| compound | space group | functional | result |
|---|---|---|---|
| AgZnInF6 | R3 | r2SCAN+rVV10 | electron density-of-states effective mass 0.46 m₀; hole density-of-states effective mass 23.95 m₀; minimum energy separation to the next conduction band for states near the CBM 4.29 eV; m*_e along the lightest axis 0.46 m₀; electron effective mass in the heaviest direction 0.48 m₀; abs(E_c↑ − E_c↓) 0.00 eV |
| elemental silicon | Imma | r2SCAN, without spin-orbit coupling, at 300 K | electron density-of-states effective mass 0.77 m₀; hole density-of-states effective mass 0.57 m₀ |
| Sr2CdH4F2 | I4/mmm | DFT (r2SCAN) | electron density-of-states effective mass 1.16 m₀; hole density-of-states effective mass 3.53 m₀; minimum energy separation to the next conduction band for states near the CBM 1.36 eV; m*_e along the lightest axis 0.42 m₀; electron effective mass in the heaviest direction 0.54 m₀; abs(E_c↑ − E_c↓) 0.00 eV |
| Sr3PbS4 | I4/mmm | r2SCAN+rVV10 | electron density-of-states effective mass 0.61 m₀; hole density-of-states effective mass 0.91 m₀; minimum energy separation to the next conduction band for states near the CBM 0.09 eV; m*_e along the lightest axis 0.19 m₀; electron effective mass in the heaviest direction 2.00 m₀; abs(E_c↑ − E_c↓) 0.00 eV |
| TmTh2Pt2AgSn3 | P3m1 | r2SCAN, without spin-orbit coupling, at 300 K | electron density-of-states effective mass 1.82 m₀; hole density-of-states effective mass 0.87 m₀ |
| AlSiP | P3m1 | r2SCAN+rVV10, without spin-orbit coupling, at 300 K | electron density-of-states effective mass 1.02 m₀; hole density-of-states effective mass 1.31 m₀ |
| CdZnInOF5 | P21/c | r2SCAN+rVV10 | electron density-of-states effective mass 0.38 m₀; hole density-of-states effective mass 8.83 m₀; minimum energy separation to the next conduction band for states near the CBM 0.82 eV; m*_e along the lightest axis 0.37 m₀; electron effective mass in the heaviest direction 0.39 m₀; abs(E_c↑ − E_c↓) 0.00 eV |
| Ba2Ga2GeP2N8 | Pmn21 | r2SCAN+rVV10, without spin-orbit coupling, at 300 K | electron density-of-states effective mass 0.44 m₀; hole density-of-states effective mass 3.55 m₀ |
| GaAlSi2As2 | P63mc | r2SCAN+rVV10, without spin-orbit coupling, at 300 K | electron density-of-states effective mass 2.61 m₀; hole density-of-states effective mass 1.36 m₀ |
| SrAg2GeS4 | I-42m | DFT (r2SCAN) | electron density-of-states effective mass 0.24 m₀; hole density-of-states effective mass 0.53 m₀; minimum energy separation to the next conduction band for states near the CBM 1.91 eV; m*_e along the lightest axis 0.21 m₀; electron effective mass in the heaviest direction 0.36 m₀; abs(E_c↑ − E_c↓) 0.00 eV |
| CaAl2GeO6 | P21/c | DFT (r2SCAN) | electron density-of-states effective mass 0.43 m₀; hole density-of-states effective mass 6.27 m₀; minimum energy separation to the next conduction band for states near the CBM 1.65 eV; m*_e along the lightest axis 0.40 m₀; electron effective mass in the heaviest direction 0.48 m₀; abs(E_c↑ − E_c↓) 0.00 eV |
| WSBr | F-43m | r2SCAN+rVV10, without spin-orbit coupling, at 300 K | electron density-of-states effective mass 1.69 m₀; hole density-of-states effective mass 20.19 m₀ |